| Crystal | Case | Theory | Remark | Result |
|---|---|---|---|---|
| free pair of neutral gallium and osmium atoms | lowest-energy state found, classical scattering from the repulsive branch, as a function of c.m. collision energy | scalar-relativistic ωB97M-V | not checked against measurements | momentum-transfer cross section (at 100 eV) 4.53 Å²; momentum-transfer cross section (at 300 eV) 2.90 Å²; momentum-transfer cross section (at 1000 eV) 1.66 Å²; momentum-transfer cross section (at 3000 eV) 0.937 Å² |
| free pair of neutral helium and cobalt atoms | lowest-energy state found, classical scattering from the repulsive branch, as a function of c.m. collision energy | scalar-relativistic MP2 | not checked against measurements; less sure, as one determinant describes the pair poorly | momentum-transfer cross section (at 100 eV) 1.12 Å²; momentum-transfer cross section (at 300 eV) 0.548 Å²; momentum-transfer cross section (at 1000 eV) 0.221 Å²; momentum-transfer cross section (at 3000 eV) 0.0776 Å² |
| free pair of neutral potassium and scandium atoms | lowest-energy state found, classical scattering from the repulsive branch, as a function of c.m. collision energy | scalar-relativistic r²SCAN | not checked against measurements | momentum-transfer cross section (at 100 eV) 3.59 Å²; momentum-transfer cross section (at 300 eV) 2.00 Å²; momentum-transfer cross section (at 1000 eV) 0.955 Å²; momentum-transfer cross section (at 3000 eV) 0.425 Å² |
| free pair of neutral arsenic and osmium atoms | lowest-energy state found, classical scattering from the repulsive branch, as a function of c.m. collision energy | scalar-relativistic CCSD(T) | not checked against measurements | momentum-transfer cross section (at 100 eV) 4.71 Å²; momentum-transfer cross section (at 300 eV) 3.06 Å²; momentum-transfer cross section (at 1000 eV) 1.73 Å² |
| free pair of neutral rhodium and gold atoms | lowest-energy state found, classical scattering from the repulsive branch, as a function of c.m. collision energy | scalar-relativistic PBE0 | not checked against measurements | momentum-transfer cross section (at 100 eV) 5.31 Å²; momentum-transfer cross section (at 300 eV) 3.49 Å²; momentum-transfer cross section (at 1000 eV) 2.05 Å²; momentum-transfer cross section (at 3000 eV) 1.17 Å² |
| free pair of neutral boron and rhodium atoms | lowest-energy state found, classical scattering from the repulsive branch, as a function of c.m. collision energy | scalar-relativistic LDA | not checked against measurements | momentum-transfer cross section (at 100 eV) 2.22 Å²; momentum-transfer cross section (at 300 eV) 1.33 Å²; momentum-transfer cross section (at 1000 eV) 0.617 Å²; momentum-transfer cross section (at 3000 eV) 0.268 Å² |
| free pair of neutral lithium and ruthenium atoms | lowest-energy state found, classical scattering from the repulsive branch, as a function of c.m. collision energy | scalar-relativistic r²SCAN | not checked against measurements | momentum-transfer cross section (at 100 eV) 1.89 Å²; momentum-transfer cross section (at 300 eV) 1.01 Å²; momentum-transfer cross section (at 1000 eV) 0.444 Å²; momentum-transfer cross section (at 3000 eV) 0.173 Å² |
| an isolated pair of neutral Sc and Pd atoms | lowest electronic state found, classical scattering by the repulsive part of the potential, by centre-of-mass energy | scalar-relativistic ωB97M-V | not checked against measurements | momentum-transfer cross section (at 100 eV) 3.82 Å²; momentum-transfer cross section (at 300 eV) 2.42 Å²; momentum-transfer cross section (at 1000 eV) 1.35 Å²; momentum-transfer cross section (at 3000 eV) 0.688 Å² |
| an isolated pair of neutral Li and As atoms | lowest electronic state found, classical scattering by the repulsive part of the potential, by centre-of-mass energy | scalar-relativistic MP2 | not checked against measurements | momentum-transfer cross section (at 100 eV) 1.69 Å²; momentum-transfer cross section (at 300 eV) 0.872 Å²; momentum-transfer cross section (at 1000 eV) 0.345 Å²; momentum-transfer cross section (at 3000 eV) 0.130 Å² |
| free pair of neutral titanium and zirconium atoms | lowest-energy state found, classical scattering from the repulsive branch, as a function of c.m. collision energy | scalar-relativistic LDA | not checked against measurements | momentum-transfer cross section (at 100 eV) 3.79 Å²; momentum-transfer cross section (at 300 eV) 2.41 Å²; momentum-transfer cross section (at 1000 eV) 1.30 Å²; momentum-transfer cross section (at 3000 eV) 0.644 Å² |
| free pair of neutral indium and antimony atoms | lowest-energy state found, classical scattering from the repulsive branch, as a function of c.m. collision energy | scalar-relativistic ωB97M-V | not checked against measurements | momentum-transfer cross section (at 100 eV) 5.45 Å²; momentum-transfer cross section (at 300 eV) 3.59 Å²; momentum-transfer cross section (at 1000 eV) 2.05 Å²; momentum-transfer cross section (at 3000 eV) 1.11 Å² |
| an isolated pair of neutral Pt and Pb atoms | lowest electronic state found, classical scattering by the repulsive part of the potential, by centre-of-mass energy | scalar-relativistic Hartree-Fock | not checked against measurements | momentum-transfer cross section (at 100 eV) 6.21 Å²; momentum-transfer cross section (at 300 eV) 4.12 Å²; momentum-transfer cross section (at 1000 eV) 2.42 Å²; momentum-transfer cross section (at 3000 eV) 1.39 Å² |
| an isolated pair of neutral Ne and Hf atoms | lowest electronic state found, classical scattering by the repulsive part of the potential, by centre-of-mass energy | scalar-relativistic MP2 | not checked against measurements; less sure, as one determinant describes the pair poorly | momentum-transfer cross section (at 100 eV) 3.24 Å²; momentum-transfer cross section (at 300 eV) 1.92 Å²; momentum-transfer cross section (at 1000 eV) 1.01 Å²; momentum-transfer cross section (at 3000 eV) 0.503 Å² |
| an isolated pair of neutral Ca and As atoms | lowest electronic state found, classical scattering by the repulsive part of the potential, by centre-of-mass energy | scalar-relativistic LDA | not checked against measurements | momentum-transfer cross section (at 100 eV) 3.85 Å²; momentum-transfer cross section (at 300 eV) 2.28 Å²; momentum-transfer cross section (at 1000 eV) 1.12 Å²; momentum-transfer cross section (at 3000 eV) 0.555 Å² |
| an isolated pair of neutral B and Zn atoms | lowest electronic state found, classical scattering by the repulsive part of the potential, by centre-of-mass energy | scalar-relativistic MP2 | not checked against measurements | momentum-transfer cross section (at 100 eV) 1.91 Å²; momentum-transfer cross section (at 300 eV) 1.05 Å²; momentum-transfer cross section (at 1000 eV) 0.472 Å²; momentum-transfer cross section (at 3000 eV) 0.189 Å² |
| free pair of neutral vanadium and niobium atoms | lowest-energy state found, classical scattering from the repulsive branch, as a function of c.m. collision energy | scalar-relativistic CCSD(T) | not checked against measurements; less sure, as one determinant describes the pair poorly | momentum-transfer cross section (at 300 eV) 2.35 Å²; momentum-transfer cross section (at 1000 eV) 1.33 Å²; momentum-transfer cross section (at 3000 eV) 0.670 Å² |